According to HSE06, Si on Hf's site next to interstitial Li in monoclinic HfO2 [P21/c] (charge 0, spin 1/2, about C1 symmetry, nucleus: O with 1 Si at 1.64 Å and 2 Hf at 2.10 to 2.19 Å, 1.64 Å from the atom with the most spin) (remark: this charge is never the stable one) has a ¹⁷O A-tensor eigenvalue of smallest magnitude of -46.0 MHz, a ¹⁷O principal hyperfine coupling constant (middle by magnitude) of -47.3 MHz, a ¹⁷O principal hyperfine coupling constant (largest in magnitude) of -74.1 MHz and a core-polarization contribution to the ¹⁷O isotropic hyperfine coupling constant of 6.01 MHz.